We ran HSE06 on Er4(Te4O10)(SO4)4 (P-1) (remark: 4f levels left out) and found that its calculated minimum direct band gap is 5.17 eV, its calculated energy gap including spin-orbit interaction is 5.14 eV and its calculated SOC-corrected minimum direct gap is 5.14 eV.